We ran HISS on a Cu interstitial defect (Cu_{i}) in monoclinic HfO2 (total magnetic moment 0 μB for q = +1 and 1 μB for q = 0) (remark: one charge is never the lowest (negative U); such values missed their lab check) and found that its structural relaxation energy of the q = +1 state from the atomic positions of the q = 0 state is 1.38 eV, its Huang–Rhys factor on the q = +1 potential energy surface, starting from the q = 0 structure is 39, its 1D effective phonon energy ħΩ, charge +1, +1/0 CCD is 31 meV and its 1D effective phonon energy ħΩ, charge 0, +1/0 CCD is 29 meV.